First-principles data

* HfTi3O8 [Pm]: GFN1-xTB (tight binding) (remark: doubtful: it relaxed to a cell whose proportions differ from the given one's by over 8%) average volume per atom 15.9 Å³/atom